DFT results

crystal, space group, case, method, remark, result, measured
β-Si3N4, P63/m, -, HSE06, -, calculated smallest valence-to-conduction band gap at the same k-point 5.966 eV, "Si3N4 (c (cubic), Fd-3m): band gap = 4.8 eV"
hexagonal ThZn2, P6/mmm, -, PET-MAD-S 1.6 (machine-learned potential), without LO-TO splitting, highest-frequency Γ mode without LO–TO splitting 171 cm⁻¹, -
cubic SrB6, Pm-3m, -2.4% uniaxial strain parallel to [110], PBEsol, -, lowest zone-center optical phonon frequency (negative if imaginary) 146.4 cm⁻¹, -
hexagonal PbZnBiCl, P-6m2, (0001) plane strained biaxially by -2%, LDA, -, calculated energy gap 0.00 eV, -
trigonal Cs4Cu6Te5, P31m, (11-20) plane strained biaxially by +0.8%, PBE, -, cell parameter a 10.73 Å; c lattice constant 6.290 Å; density 4.149 g/cm^3; average nearest-neighbor distance 2.824 Å; smallest first-neighbour distance of tellurium 2.453 Å; longest center-to-vertex distance in the Te coordination polyhedron 2.477 Å, -
SnPbZr2O6, P4/mmm, -, MACE-MPA-0 (machine-learned potential), -, lowest zone-center optical phonon frequency (negative if imaginary) -170.7 cm⁻¹, -
orthorhombic HfVO4, Pmc21, -0.5% uniaxial strain parallel to [001], LDA, -, longest center-to-vertex distance in the Hf coordination polyhedron 2.090 Å, -
tetragonal CaGe2, I4/mmm, -, PBEsol, -, B_0 56 GPa, -
rhombohedral Cs2MoCl3Br3, R3m, -, PET-OMat-S (machine-learned potential), -, ΔH_f -1.48 eV per atom, -
rhombohedral In6BAs7, R3m, -, PBE, -, ΔH_f -0.05 eV per atom, -
monoclinic Hg5Se2Te3, Cm, -, r2SCAN, -, volume per atom 33.1 Å³ per atom, -
orthorhombic MgZnF4, Cmmm, (001) plane strained biaxially by -2.25%, LDA, doubtful, mean in-plane normal stress in the tension-positive convention -4.533 GPa, -
hexagonal WMo2N3, P63/mmc, under 5 GPa, r2SCAN, -, cell parameter a 2.836 Å; c lattice constant 17.09 Å; density 11.66 g/cm^3; average nearest-neighbor distance 2.163 Å; smallest first-neighbour distance of nitrogen 2.162 Å; longest center-to-vertex distance in the N coordination polyhedron 2.185 Å, -
tetragonal GaBP2, P-4m2, -, MACE-MPA-0 (machine-learned potential), -, volume per atom 15.6 Å³ per atom, -
hexagonal MoReTe4, P-6m2, -, r2SCAN+rVV10, -, N(E) within ~0.2 eV of E_F 0.604 states/eV per atom, -
TiMo3Al2C2, P3m1, +2% uniaxial strain along [0001], LDA, -, volume per atom 13.0 Å³ per atom, -